Simulation summary

r2SCAN gives Ni5Cu4Ge2Sb in P3m1, No. 156 a theoretical E_gap of 0.00 eV.